Simulation summary

formula  space group  theory  remark  result
monoclinic Ga₂ZnTe₂Se₂  C2, no. 5  MACE-MPA-0 (machine-learned potential)  -  shear modulus (Hill average) 19.62 GPa; Young's modulus (Hill average) 49.75 GPa; highest zone-centre vibration of the computed cell 219.4 cm⁻¹; Poisson's ratio (Hill average) 0.268; longitudinal speed of sound in a polycrystal 3.472 km/s; transverse speed of sound in a polycrystal 1.955 km/s
rhombohedral ordered Mg₁.₅Zn₀.₅SiO₄  R3̄m, no. 166  PBEsol  -  shear modulus (Hill average) 107.6 GPa; Young's modulus (Hill average) 270.8 GPa; elastic constant C11 334.4 GPa; elastic constant C12 121.5 GPa; elastic constant C13 106.0 GPa
trigonal ordered In₀.₇₅Al₀.₂₅As₀.₅Sb₀.₅  P3m1, no. 156  GAM  -  shear modulus (Hill average) 21.76 GPa; Young's modulus (Hill average) 54.56 GPa; elastic constant C11 66.34 GPa; elastic constant C12 25.29 GPa; elastic constant C13 16.40 GPa; elastic constant C33 83.68 GPa
tetragonal Ni₅CoPtMn  P4/mmm, no. 123  SevenNet-0 (machine-learned potential)  -  shear modulus (Hill average) 63.68 GPa; Young's modulus (Hill average) 173.3 GPa; elastic constant C11 261.9 GPa; elastic constant C12 185.9 GPa; elastic constant C13 180.7 GPa; elastic constant C33 247.1 GPa
TaPt  P4/mmm  SevenNet-l3i5 (machine-learned potential)  -  shear modulus (Hill average) 44.90 GPa; Young's modulus (Hill average) 126.5 GPa; elastic constant C11 237.1 GPa; elastic constant C12 206.5 GPa; elastic constant C13 229.8 GPa; elastic constant C33 347.4 GPa
orthorhombic HfSr₂S₄  Pbam, no. 55  PET-OMat-S (machine-learned potential)  -  shear modulus (Hill average) 26.46 GPa; Young's modulus (Hill average) 67.89 GPa; Poisson's ratio (Hill average) 0.283; longitudinal speed of sound in a polycrystal 4.390 km/s; transverse speed of sound in a polycrystal 2.417 km/s; elastic Debye temperature 273.4 K
monoclinic InBiSb₂S₆  Cm, no. 8  rVV10  -  shear modulus (Hill average) 18.95 GPa; Young's modulus (Hill average) 48.44 GPa; Poisson's ratio (Hill average) 0.278
orthorhombic CdZr₃Rh₂  Fmmm, no. 69  PET-MAD-S 1.6 (machine-learned potential)  doubtful: it relaxed to a cell whose proportions differ from the given one's by over 8%  shear modulus (Hill average) 21.71 GPa; Young's modulus (Hill average) 61.34 GPa; Poisson's ratio (Hill average) 0.413; longitudinal speed of sound in a polycrystal 4.363 km/s; transverse speed of sound in a polycrystal 1.682 km/s; elastic Debye temperature 204.7 K
rhombohedral ordered Sc₀.₄Ga₀.₄Al₀.₂N  R3m, no. 160  MACE-MPA-0 (machine-learned potential)  -  shear modulus (Hill average) 105.1 GPa; Young's modulus (Hill average) 271.1 GPa; elastic constant C11 413.0 GPa; elastic constant C12 151.1 GPa; elastic constant C13 95.76 GPa; elastic constant C33 423.3 GPa
tetragonal EuSb₂O₄I  P4/mmm, no. 123  MACE-MPA-0 (machine-learned potential)  -  shear modulus (Hill average) 29.89 GPa; Young's modulus (Hill average) 79.35 GPa; elastic constant C11 140.0 GPa; elastic constant C12 90.86 GPa; elastic constant C13 41.74 GPa; elastic constant C33 95.54 GPa
trigonal In₃PSb₂  P3m1, no. 156  PET-MAD-S 1.6 (machine-learned potential)  -  shear modulus (Hill average) 22.11 GPa; Young's modulus (Hill average) 57.54 GPa; elastic constant C11 80.87 GPa; elastic constant C12 31.82 GPa; elastic constant C13 29.43 GPa; elastic constant C33 91.71 GPa
tetragonal Cu₃AgY₂  P4mm, no. 99  PET-OMat-S (machine-learned potential)  -  shear modulus (Hill average) 25.91 GPa; Young's modulus (Hill average) 70.19 GPa; elastic constant C11 102.3 GPa; elastic constant C12 63.74 GPa; elastic constant C13 68.76 GPa; elastic constant C33 121.2 GPa
orthorhombic PdSi₂P₃  Imm2, no. 44  MACE-MPA-0 (machine-learned potential)  -  shear modulus (Hill average) 29.51 GPa; Young's modulus (Hill average) 81.31 GPa; Poisson's ratio (Hill average) 0.378; longitudinal speed of sound in a polycrystal 6.235 km/s; transverse speed of sound in a polycrystal 2.764 km/s; elastic Debye temperature 352.4 K
Ce2PdZnO6  R-3  r2SCAN  doubtful: the cell is unstable against strain in DFT  shear modulus (Hill average) 25.51 GPa; Young's modulus (Hill average) 66.91 GPa; elastic constant C11 172.5 GPa; elastic constant C12 109.8 GPa; elastic constant C13 11.13 GPa; elastic constant C33 55.76 GPa
tetragonal ZnPdZr₄  P4/mmm, no. 123  PET-OMat-S (machine-learned potential)  -  shear modulus (Hill average) 35.93 GPa; Young's modulus (Hill average) 96.48 GPa; elastic constant C11 148.9 GPa; elastic constant C12 67.68 GPa; elastic constant C13 92.66 GPa; elastic constant C33 115.5 GPa
InGa2Al2P5  Imm2  PET-MAD-S 1.6 (machine-learned potential)  -  shear modulus (Hill average) 44.10 GPa; Young's modulus (Hill average) 110.9 GPa; Poisson's ratio (Hill average) 0.257; Vickers hardness (empirical estimate) 6.660 GPa; longitudinal speed of sound in a polycrystal 6.124 km/s; transverse speed of sound in a polycrystal 3.501 km/s
InAlP2  Pmm2  PBEsol  -  shear modulus (Hill average) 37.99 GPa; Young's modulus (Hill average) 97.77 GPa; Poisson's ratio (Hill average) 0.287; Vickers hardness (empirical estimate) 5.736 GPa; longitudinal speed of sound in a polycrystal 5.850 km/s
tetragonal CuPt₂Sc  I4/mmm, no. 139  SevenNet-0 (machine-learned potential)  -  shear modulus (Hill average) 40.47 GPa; Young's modulus (Hill average) 112.5 GPa; elastic constant C11 221.4 GPa; elastic constant C12 172.9 GPa; elastic constant C13 136.1 GPa; elastic constant C33 210.8 GPa
monoclinic NiCd₅O₆  C2/m, no. 12  PET-OMat-S (machine-learned potential)  -  shear modulus (Hill average) 48.39 GPa; Young's modulus (Hill average) 129.1 GPa; Poisson's ratio (Hill average) 0.335; longitudinal speed of sound in a polycrystal 5.039 km/s; transverse speed of sound in a polycrystal 2.513 km/s; elastic Debye temperature 357.5 K
trigonal SnZr₂HfC₄  P3m1, no. 156  PET-OMAD-S (machine-learned potential)  -  shear modulus (Hill average) 39.12 GPa; Young's modulus (Hill average) 108.0 GPa; elastic constant C11 216.2 GPa; elastic constant C12 140.2 GPa; elastic constant C13 114.3 GPa; elastic constant C33 188.0 GPa
tetragonal ordered Sr₀.₅Ca₁.₅Ga  P4mm, no. 99  PBEsol  -  shear modulus (Hill average) 18.92 GPa; Young's modulus (Hill average) 45.97 GPa; elastic constant C11 51.55 GPa; elastic constant C12 17.45 GPa; elastic constant C13 16.77 GPa; elastic constant C33 38.83 GPa
monoclinic In₂TlSc₃Te₆  C2/m, no. 12  PBEsol  -  shear modulus (Hill average) 24.18 GPa; Young's modulus (Hill average) 59.79 GPa; highest zone-centre vibration of the computed cell 239.6 cm⁻¹; energy of mixing from ScInTe2 and ScTlTe2 in the R-3m structure 1.258 meV/atom; Poisson's ratio (Hill average) 0.236; longitudinal speed of sound in a polycrystal 3.338 km/s
rhombohedral ordered Sc₀.₄Ga₀.₂Al₀.₄N  R3m, no. 160  PET-OMAD-S (machine-learned potential)  -  shear modulus (Hill average) 148.0 GPa; Young's modulus (Hill average) 363.4 GPa; elastic constant C11 452.9 GPa; elastic constant C12 121.0 GPa; elastic constant C13 88.12 GPa; elastic constant C33 502.0 GPa
CsK2Sb  Fm-3m  PET-OMAD-S (machine-learned potential)  -  shear modulus (Hill average) 9.10 GPa; Young's modulus (Hill average) 22.31 GPa; elastic constant C11 21.85 GPa; elastic constant C12 9.41 GPa; elastic constant C44 11.75 GPa; Poisson's ratio (Hill average) 0.226